At the r²SCAN+rVV10 level, Ba2MgS3 (Pnma) shows a lattice thermal conductivity in its best direction at 300 K by the Boltzmann equation in r2SCAN of 3.27 W/(m K).